Computed values

Calculations on an In atom (bonded to 6 O at 2.11 to 2.37 Å) in amorphous oxide with a metal composition of In:Ga:Zn = 3:1:1 (pristine, quenched model 3) with HSE06 on r2SCAN geometries (remark: such values missed their lab check, which had only other elements; a learned potential made the glass) yield a ¹¹⁵In quadrupolar coupling constant C_Q of 222 MHz.
With HSE06 on r2SCAN geometries, we obtain for an In atom (bonded to 5 O at 2.06 to 2.26 Å) (the higher in coupling of 2 such) in InGaZnO4 quenched into the amorphous state at 3 K ps⁻¹ (pristine, quenched model 1) (remark: such values missed their lab check, which had only other elements; a learned potential made the glass) a ¹¹⁵In quadrupolar coupling constant C_Q of 355 MHz.
Calculations on an In atom (bonded to 6 O; 3.86 Å from the defect) at an O vacancy (charge +2; the missing O was bonded to 3 In; nearest metals In at 2.1 Å, In at 2.4 Å, In at 2.5 Å, Ga at 3.1 Å and Zn at 3.5 Å) in amorphous oxide with a metal composition of In:Ga:Zn = 5:1:3 with HSE06 on r2SCAN geometries (remark: such values missed their lab check, which had only other elements; a learned potential made the glass) yield a ¹¹⁵In quadrupolar coupling constant C_Q of 229 MHz.
Calculations on an In atom (bonded to 4 O and 2 H; to 5 O without the defect; 1.89 Å from the defect) at an O vacancy holding two H (charge 0; as two H on metals; the missing O was bonded to 3 In; nearest metals In at 1.9 Å, In at 2.2 Å, In at 2.3 Å, Zn at 2.9 Å and Zn at 3.2 Å) in amorphous oxide with a metal composition of In:Ga:Zn = 4:2:3 with r2SCAN (remark: such values missed their lab check, which had only other elements; a learned potential made the glass) yield a ¹¹⁵In quadrupolar coupling constant C_Q of -264 MHz and an EFG asymmetry parameter η of 0.57.